Computed values

When delafossite CuAlO2 in R-3m (temperature: 300, grain: 20, mass of: Cu, mass: 254.0) is calculated with Boltzmann equation in the hybrid HSE06, with Cu's mass set to 254, the κl,avg (grain size 20 nm, T = 300 K, BTE/HSE06, mass of one species changed) is 13.65 W/m·K.
We ran Boltzmann equation in the hybrid HSE06, with Te's mass set to 32.1 on antifluorite Li2Te in Fm-3m (temperature: 300, grain: 20, mass of: Te, mass: 32.1) and found that its κl,avg (grain size 20 nm, T = 300 K, BTE/HSE06, mass of one species changed) is 3.76 W/m·K.